DFT results

| formula | functional | CBO (β-Al1.25In0.25Ga0.5O3 − β-Al0.75In0.5Ga0.75O3) [eV] | computed bandgap of β-Al0.75In0.5Ga0.75O3 [eV] | computed bandgap of β-Al1.25In0.25Ga0.5O3 [eV] |
|---|---|---|---|---|
| β-Al0.75In0.5Ga0.75O3/β-Al1.25In0.25Ga0.5O3 on β-Ga2O3(−201) | a dielectric-dependent hybrid with spin–orbit coupling | 0.550 | 4.97 | 5.96 |